{"formula": "magnesium gold indium sulfide (Mg2AuInS4)", "sg": "I-42m, No. 121", "case": "(001) in-plane biaxial strain of +3%", "xc": "PBE0-1/3", "theoretical energy band gap [eV]": 3.45}
{"formula": "CrSeBr (chromium selenide bromide)", "sg": "C2/m, No. 12", "case": "↑↑ spin arrangement", "xc": "LDA+U", "magnetic moment [μB/atom]": 1.00}